Computed values

Q: What does r2SCAN give for Ni8CuAg5 (space group Amm2)?
A: The total magnetic moment per atom is 0.38 μB per atom.

Q: What does rSCAN give for Sb substituting for P (next to 1 B) in Al2BP2As (space group P3m1) (1 in 18) (remark: doubtful: it includes the strain energy of another functional's geometry)?
A: The energy of substitution is 2.31 eV.

Q: What does PBEsol give for neutral antisite gallium on the antimony sublattice in In2GaAsSb2 (space group I-4m2, #119) (30-atom cell, μ_i = μ_i(pure element))?
A: The energy of formation is 1.17 eV.

Task: estimate the r2SCAN result for C substituting for As (7-fold site) in Zr2TiPd2Ni2As4 (space group P1) (1 in 12) (remark: doubtful: a label or description may not fit the structure that was computed).
Answer: average distance from the dopant site to its 7 nearest neighbors 2.440 Å